Compound & Symmetry & Case & Theory & Remark & Result \\
\hline
AgErTe$_{2}$ & P$\bar{4}$2$_{1}$m, no. 113 & (001) face, 9.4 Å film & PBEsol+U & - & CBM depth below vacuum 4.98 eV \\
TaScN$_{2}$ & P6$_{3}$/mmc, no. 194 & (11$\bar{2}$0) face, 6.1 Å film & DFT-r2SCAN & - & γ$_{surf}$ 2.93 J/m² \\
Fe$_{3}$Si (triiron silicide) & Fm$\bar{3}$m, no. 225 & Cu replacing Si (Cu$_\text{Si}$), 25% Cu & DFT-PBEsol & - & lattice constant a 5.555 angstrom; average distance from the impurity site to the 8 nearest atoms 2.437 angstrom; volumetric strain based on volume per atom 1.460 % \\
GaIn$_{2}$P$_{2}$Sb & I$\bar{4}$m2, no. 119 & (100) face, 8.4 Å film & DFT-r2SCAN & - & γ$_{surf}$ 0.55 J/m² \\
monoclinic Al2Ga2TeSeS2 & Pm & - & HSE06+D3 & - & GaAlTeS–GaAlSeS mixing energy (P3m1 endmembers as reference) 1.566 meV/atom \\
Al$_{2}$ZnPtCa & I4mm, no. 107 & (100) face, 10.3 Å film & DFT-HSE06 & - & DOS within ~0.2 eV of E$_{F}$ 0.444 states/eV per atom \\
ZnRh$_{9}$Ti$_{2}$ & P4/mmm, no. 123 & neutral antisite Rh on the Ti sublattice (Rh$_\text{Ti}$), 48-atom cell, from the pure elements & DFT-HSE06 & doubtful: it includes the strain energy of another functional's geometry & defect formation enthalpy ΔH$_{f}$ 3.10 eV \\
GaPtGe & F$\bar{4}$3m, no. 216 & (110) face, 10.5 Å film & HSE12s+SOC & doubtful: it includes the strain energy of another functional's geometry & γ$_{surf}$ 1.14 J/m² \\